DFT results

With r2SCAN on HSE06 geometries, we obtain for the point defect Cr_Ga in GaAs (charge -1, spin 2, about Cs symmetry, nucleus: As with 3 Ga at 2.41 to 2.43 Å and 1 Cr at 2.51 Å, 2.51 Å from the atom with the most spin) an arsenic-75 quadrupolar coupling constant CQ of -95.3 MHz and an integrated spin magnetization in the atom's Voronoi volume of -0.006 electrons. Calculations on arsenic at the silicon position neighboring vanadium at the silicon position in 4H-SiC (P6_3mc) (4H polytype, charge +1, spin 1/2, on the hexagonal site of Si and the quasi-cubic site of Si, about Cs symmetry, nucleus: As with 4 C at 1.91 to 1.93 Å, part of the defect, 3.17 Å from the atom with the most spin) with PBEsol on HSE06 geometries yield an arsenic-75 quadrupolar coupling constant CQ of -10.6 MHz and an integrated spin magnetization in the atom's Voronoi volume of 0.021 electrons. Calculations on As on N's site next to Cd on Ga's site in wurtzite GaN (P63mc) (charge 0, spin 1/2, about Cs symmetry, nucleus: As with 3 Ga at 2.27 to 2.28 Å and 1 Cd at 2.47 Å, part of the defect and with the most spin) with r2SCAN on HSE06 geometries yield an arsenic-75 quadrupolar coupling constant CQ of 204 MHz and an integrated spin magnetization in the atom's Voronoi volume of 0.454 electrons. Calculations on As on In's site in zinc-blende InP (F-43m) (charge +1, spin 1/2, about Td symmetry, nucleus: As with 4 P at 2.45 to 2.47 Å, part of the defect, 2.45 Å from the atom with the most spin) with DD-PBE0 on HSE06 geometries yield an arsenic-75 quadrupolar coupling constant CQ of 0.00 MHz and an integrated spin magnetization in the atom's Voronoi volume of 0.064 electrons.